{"compound": "N_As defect near the interface between Al₂O₃ and As-terminated In₀.₅Ga₀.₅As(001)", "system": "3.8 Å into the In0.5Ga0.5As from interface 1, the upper As-terminated (001) face of In0.5Ga0.5As against Al2O3", "method": "TASK", "remark": "one site in one model; shallow levels aren't counted", "q (E_VBM ≤ EF ≤ E_CBM, In₀.₅Ga₀.₅As) [e]": 0.00}